Calculated properties

Crystal & Space group & System & Theory & Remark & Result \\
\hline
monoclinic (P21/c) Hf0.5Zr0.5O2 & - & clamped to the polar phase's (011) plane at +3% biaxial strain, in its own lowest orientation, one quasi-random Hf16Zr16O64 cell & r²SCAN+rVV10 & - & density (ρ) 8.279 g/cm^3; effective polar phonon frequency 332 1/cm \\
restructured a-Ta2O5 with OH groups after adsorption of 6.3 HF molecules per nm² & - & 1.27 nm² slab cell & r²SCAN+rVV10 & a rebuilt layer, which a real surface needn't reach; one patch of a glass that a learned potential made & average Bader charge on added F atoms coordinated to 1 Ta -0.71 e; mean F-Ta bond distance for added F coordinated to 1 Ta 1.941 Å \\
silicon-rich hydrogenated amorphous silicon nitride (SiN:H) with 13% H (modelled as Si52N56H16) & - & reaction Si-N + HF → Si-F + H-N of one molecule with one Si-N bond, at one 1.85 Å bond picked for a low transition state, with the attacked Si bonded to 4 N, and the leaving N to 3 Si at angles of 110° and 131° to the bond, before the molecule comes & r²SCAN+rVV10 & the glass is a bond-switching model & net charge on the attacked Si by Bader partitioning 3.03 e; leaving N Bader charge -2.25 e \\
the reaction Co(CH3)Cl* → CoCl* + CH3* on Al/Co-terminated CoAl(110) & - & - & harmonic transition-state theory on rev-vdW-DF2 & this method missed its lab check on barriers; the program warned about an electronic state & log10 of the reverse rate coefficient in s⁻¹ per surface site at 300 °C, for unit coverages of the reacting species 7.3 \\
gas-phase reaction Fe(C6H6)(C4H6) → Fe(C6H6) + butadiene & - & C4H6: butadiene & a collision-limit estimate on ωB97M-V//PBE0-D3(BJ) & not checked against measurements; the functionals disagree widely; spin-contaminated & log10 of the upper limit to the high-pressure-limit rate constant (s⁻¹) at 200 °C -2.8; log10 of the upper limit to the high-pressure-limit rate constant (s⁻¹) at 300 °C 1.2; log10 of the upper limit to the high-pressure-limit rate constant (s⁻¹) at 400 °C 4.0 \\
the gas-phase reaction Hf(NHtBu)(NMe2)3 → Hf(NH2)(NMe2)3 + Me2C=CH2 & - & - & transition-state theory on ωB97M(2)//PBE0-D3(BJ) & not checked against measurements & decadic logarithm of k∞ in s⁻¹ at a temperature of 200 °C -19.4; decadic logarithm of k∞ in s⁻¹ at a temperature of 300 °C -13.7; decadic logarithm of k∞ in s⁻¹ at a temperature of 400 °C -9.7 \\
gas-phase reaction e + InCl2(NiPr2) → NiPr2⁺ + InCl2⁻ + e (ion-pair formation, rearranged cation) & - & - & r²SCAN-D4//ωB97X-D3(BJ) & not checked against measurements & thermodynamic threshold (T = 0 K) 4.20 eV \\
2-atom Ta cluster on the Ru(0001) surface & - & lowest-energy isomer identified, without surface reaction & GGA-PBEsol & the same calculation in r2SCAN+rVV10 missed its lab check & energy per atom to break the cluster up completely into isolated adatoms on the surface -0.09 eV; reaction energy for cluster(N) → cluster(N−1) + isolated adatom, all adsorbed -0.19 eV; E_form per atom (vs. bulk metal) 0.40 eV; Eb/n relative to isolated gas-phase atoms (positive = bound) 8.53 eV \\
the reaction MoCp2(NH)* → MoCp2* + NH* on Mo/N-terminated β-Mo2N(001) & - & - & harmonic transition-state theory on optB88-vdW//rev-vdW-DF2 & the same calculation in rev-vdW-DF2 missed its lab check on barriers; the program warned about an electronic state; the barrier may be far too high, as the path may not begin at the reactant's lowest pose & decadic logarithm of the forward rate coefficient in s⁻¹ at 200 °C 6.2; decadic logarithm of the forward rate coefficient in s⁻¹ at 300 °C 7.4; decadic logarithm of the forward rate coefficient in s⁻¹ at 400 °C 8.2 \\
gas-phase reaction HfCl4 + Si(OH)(CH3)(OSiH3)2 → Hf(OSi(CH3)(OSiH3)2)Cl3 + HCl & - & second reactant: a molecular model of a silanol beside a methyl; surface modeled: a low-k organosilicate & transition-state theory with Eckart tunneling on r²SCAN-D4//ωB97X-D3(BJ) & not checked against measurements; another of the model's groups binds in the highest saddle, which may lie too low; overstated, as the saddle lies below the reactants & log10 of the high-pressure-limit rate constant (cm³ molecule⁻¹ s⁻¹) at 100 °C -13.2; log10 of the high-pressure-limit rate constant (cm³ molecule⁻¹ s⁻¹) at 200 °C -13.9; log10 of the high-pressure-limit rate constant (cm³ molecule⁻¹ s⁻¹) at 300 °C -14.3; log10 of the high-pressure-limit rate constant (cm³ molecule⁻¹ s⁻¹) at 400 °C -14.6 \\
alpha-Al2O3 & R-3c & zinc replacing aluminum, charge +1, spin 1, about C3 symmetry, nucleus: O with 4 Al at 1.86 to 1.99 Å, 3.81 Å from the atom with the most spin, mean of 3 alike & PBEsol on HSE06 geometries & - & isotropic ¹⁷O HFCC -1.63 MHz; electron–nuclear dipolar coupling constant T for ¹⁷O (A∥ = A_iso + 2T) -2.59 MHz; ¹⁷O quadrupolar coupling constant CQ 2.24 MHz; ∫(ρ↑ − ρ↓) dV over the atom's Voronoi cell 0.032 electrons \\
the gas-phase reaction ZrCl3(OEt) → ZrHCl3 + MeCHO & - & - & ωB97M(2)//PBE0-D3(BJ) & not checked against measurements & reaction enthalpy change, ΔH_rxn (298 K) 274.3 kJ/mol \\
O interstitial at a (101) twin boundary in C54-phase TiSi2 & - & solute density 2.49 per nm², axis labels chosen so that a < b < c & LAK + Landauer transport & the same calculation in r2SCAN missed its lab check on pure metals' clean boundaries; may not be converged & change in specific resistance relative to the clean grain boundary 0.335 fΩ m²; Sharvin-corrected specific resistance 1.30 fΩ m²; mean reflection coefficient for electrons 45.7 %; conductance per area from the Landauer formula 0.3514 ×10¹⁵ S/m² \\
aqueous-phase H2O2 oxidation of the Ge-H bond in GeF3-H & - & microsolvated by 3 additional H2O, c(etchant) = 1 mol/L, oxidation in multiple steps & r²SCAN-D4/SMD//B3LYP-D4 & this method missed its lab check; the change with temperature is unreliable; ωB97M-V's barriers for Ge and SiGe are far above those from measured etch rates & per-bond log10 TST rate (rate in s⁻¹) for 1 M etchant at T = 80 °C 2.8 \\
the reaction Ru(acac)(CO)2* → Ru(acac)(CO)* + CO* on Al-terminated RuAl(100) & - & acac: acetylacetonate & optB88-vdW//rev-vdW-DF2 & this method puts whole depositions too far uphill & reaction energy for separately adsorbed reactants and products 0.78 eV \\
W-decorated Σ5 (310)[001] symmetric tilt GB in face-centred cubic Ir & - & dopant on Ir site, 1.07 dopant atoms/nm² & r²SCAN & - & minimum W–Ir separation 2.62 Å; Bader charge qB of the W impurity 1.40 e; solute-induced expansion normal to the boundary (relative to the clean boundary) 0.00 Å \\